When Fe2Co3Si (P-3m1) is calculated with r²SCAN, the average volume per atom is 11.2 Å^3/atom. When NaSbTe2 (R-3m) is calculated with r²SCAN, the average volume per atom is 31.7 Å^3/atom.